At the r2SCAN level, trigonal Al6CuNi3 (P3m1) (sheared by +2.25% between the [1-100] and [0001] axes) shows a mean nearest-neighbor separation of 2.408 Å, a distance from copper to the closest atom in its first coordination shell of 2.478 Å and a d_max from Cu to its first coordination shell of 2.738 Å.
At the r2SCAN level, monoclinic Al8NbTi3 (Cm) (uniaxial ε_[010] = +2%, ε⊥ = 0) shows a mean nearest-neighbor separation of 2.722 Å, a distance from titanium to the closest atom in its first coordination shell of 2.710 Å and a d_max from Ti to its first coordination shell of 3.026 Å.
According to PBEsol, a freestanding sheet of lanthanum triiodide has a mean nearest-neighbor separation of 3.210 Å, a thickness excluding van der Waals radii of 4.825 Å, a unit cell dimension a of 4.363 Å, a b-axis length of 9.910 Å and a mean bond length between the La site and its 8 nearest neighbours of 3.271 Å.
At the r2SCAN level, tetragonal Hf2Ru (I4/mmm) (using the Nb2Ru cell parameters) shows a mean nearest-neighbor separation of 2.716 Å and a mean bond length between the Hf site and its 14 nearest neighbours of 2.976 Å.
According to PBEsol, orthorhombic Al5CoCu2NiRu (Amm2) (uniaxial ε_[001] = -3.6%, ε⊥ = 0) has a mean nearest-neighbor separation of 2.448 Å, a distance from cobalt to the closest atom in its first coordination shell of 2.396 Å and a d_max from Co to its first coordination shell of 2.975 Å.
According to HSE06, monoclinic Ag2S3SnTeZn (Cm) (sheared by +1.5% between the [100] and [010] axes) has a mean nearest-neighbor separation of 2.461 Å, a distance from silver to the closest atom in its first coordination shell of 2.549 Å and a d_max from Ag to its first coordination shell of 2.792 Å.
At the r2SCAN level, AlBiS (Cmc21) (-3% biaxial strain in the (001) plane, other dimensions held) shows a mean nearest-neighbor separation of 2.408 Å, a distance from aluminum to the closest atom in its first coordination shell of 2.252 Å and a d_max from Al to its first coordination shell of 2.345 Å.
At the r2SCAN level, tetragonal Au6MgTa (P4/mmm) ((100) in-plane biaxial strain of +2.4%, no out-of-plane cell relaxation) shows a mean nearest-neighbor separation of 2.917 Å, a distance from gold to the closest atom in its first coordination shell of 2.909 Å and a d_max from Au to its first coordination shell of 3.057 Å.
At the PBEsol level, monoclinic Co2Ru5 (C2/m) (spiral order, spins rotating in 120° steps) shows a mean nearest-neighbor separation of 2.558 Å.
At the r2SCAN level, hexagonal GePt3 (P63/mmc) (using the Ni3Ge cell parameters) shows a mean nearest-neighbor separation of 2.474 Å and a mean bond length between the Pt site and its 12 nearest neighbours of 2.501 Å.
According to r2SCAN, tetragonal IS4Ti2Y (P4/mmm) ((001) in-plane biaxial strain of -3%, no out-of-plane cell relaxation) has a mean nearest-neighbor separation of 2.413 Å, a distance from iodine to the closest atom in its first coordination shell of 2.709 Å and a d_max from I to its first coordination shell of 2.709 Å.
According to r2SCAN, triclinic AgGaHg2S2Se2 (P1) (using the AgHg2InSe2S2 cell parameters) has a mean nearest-neighbor separation of 2.474 Å and a mean bond length between the Ga site and its 4 nearest neighbours of 2.396 Å.
At the r2SCAN level, monoclinic BGa3P2Sb2 (Cm) (sheared by +4.5% between the [100] and [010] axes) shows a mean nearest-neighbor separation of 2.281 Å, a distance from gallium to the closest atom in its first coordination shell of 2.340 Å and a d_max from Ga to its first coordination shell of 2.658 Å.
According to r2SCAN, orthorhombic Ge4Nb2TiZr3 (Amm2) (sheared by +6.75% between the [001] and [010] axes) has a mean nearest-neighbor separation of 2.628 Å, a distance from zirconium to the closest atom in its first coordination shell of 2.710 Å and a d_max from Zr to its first coordination shell of 2.886 Å.
According to r2SCAN, orthorhombic Au8In2PbSb4Sn (Cmmm) (sheared by +4.5% between the [100] and [010] axes) has a mean nearest-neighbor separation of 2.825 Å, a distance from indium to the closest atom in its first coordination shell of 2.779 Å and a d_max from In to its first coordination shell of 2.869 Å.
According to r2SCAN, tetragonal CrSe4V4 (I4/m) (using the V4CrTe4 cell parameters) has a mean nearest-neighbor separation of 2.475 Å and a mean bond length between the Se site and its 6 nearest neighbours of 2.717 Å.
According to r2SCAN, monoclinic lanthanum oxyorthosilicate (C2/c) ((001) in-plane biaxial strain of +3%, no out-of-plane cell relaxation) has a mean nearest-neighbor separation of 1.928 Å, a distance from silicon to the closest atom in its first coordination shell of 1.641 Å and a d_max from Si to its first coordination shell of 1.661 Å.
According to HSE06, monoclinic Al7As3N2P2 (Cm) (using the Ga7N2P2As3 cell parameters) has a mean nearest-neighbor separation of 2.196 Å and a mean first-shell distance ⟨R⟩ for the Al site of 2.247 Å.
According to rVV10, VS3 (P-1) (+4.5% shear strain between [100] and [010]) has a mean nearest-neighbor separation of 2.224 Å, a distance from vanadium to the closest atom in its first coordination shell of 2.426 Å and a d_max from V to its first coordination shell of 2.630 Å.
According to PBEsol, hexagonal CeV2 (P6/mmm) (using the LuV2 cell parameters) has a mean nearest-neighbor separation of 2.711 Å and a mean bond length between the Ce site and its 14 nearest neighbours of 2.977 Å.
According to PBEsol, rhombohedral MnS2Te (R-3m) ((0001) in-plane biaxial strain of +2%, no out-of-plane cell relaxation) has a mean nearest-neighbor separation of 2.415 Å, a distance from sulfur to the closest atom in its first coordination shell of 2.321 Å and a d_max from S to its first coordination shell of 2.321 Å.
According to r2SCAN, rhombohedral CdGaInO4 (R3m) (using the InGaZnO4 cell parameters) has a mean nearest-neighbor separation of 1.965 Å and a mean bond length between the Cd site and its 4 nearest neighbours of 2.086 Å.
According to HSE06, stannite-type CdCu2SiTe4 ((100) in-plane biaxial strain of -4.5%, no out-of-plane cell relaxation) has a mean nearest-neighbor separation of 2.523 Å, a distance from copper to the closest atom in its first coordination shell of 2.508 Å and a d_max from Cu to its first coordination shell of 2.510 Å.
At the rVV10 level, triclinic Br4C4S3 (P-1) (using the C4Cl4S3 cell parameters) shows a mean nearest-neighbor separation of 1.736 Å and a mean first-shell distance ⟨R⟩ for the Br site of 2.089 Å.
According to HSE06, rhombohedral AgBC4N3P (R3m) (uniaxial ε_[11-20] = +2.4%, ε⊥ = 0) has a mean nearest-neighbor separation of 1.384 Å, a distance from nitrogen to the closest atom in its first coordination shell of 1.152 Å and a d_max from N to its first coordination shell of 1.153 Å.
According to r2SCAN+D3(BJ), rhombohedral cadmium indium sulfide (R3m) (using the ZnIn2S4 cell parameters) has a mean nearest-neighbor separation of 2.476 Å and a mean bond length between the Cd site and its 4 nearest neighbours of 2.475 Å.
According to PBEsol, trigonal Ni2Pd (P-3m1) ((0001) in-plane biaxial strain of +1.5%, no out-of-plane cell relaxation) has a mean nearest-neighbor separation of 2.491 Å, a distance from nickel to the closest atom in its first coordination shell of 2.426 Å and a d_max from Ni to its first coordination shell of 2.637 Å.
According to r2SCAN, cubic Co7W (Fm-3m) (using the WCu7 cell parameters) has a mean nearest-neighbor separation of 2.589 Å and a mean bond length between the Co site and its 12 nearest neighbours of 2.589 Å.
According to r2SCAN, Au2Cu3NiGa2 (Amm2) has a mean nearest-neighbor separation of 2.573 Å, a unit cell dimension a of 4.252 Å, a b-axis length of 5.439 Å, a lattice constant c of 9.501 Å and a mean bond length between the Ga site and its 12 nearest neighbours of 2.684 Å.
At the PBEsol level, LuOF (R-3m) (on the lattice of DyOF) shows a mean nearest-neighbor separation of 2.293 Å and a mean bond length between the Lu site and its 8 nearest neighbours of 2.343 Å.
At the r2SCAN+D3(BJ) level, TiTe3 (P21/m) (+3% uniaxial strain along [100], other dimensions held) shows a mean nearest-neighbor separation of 2.809 Å, a distance from tellurium to the closest atom in its first coordination shell of 2.799 Å and a d_max from Te to its first coordination shell of 3.486 Å.
At the PBEsol level, Ir5Co (Amm2) (spins up-down-up-down) shows a mean nearest-neighbor separation of 2.649 Å.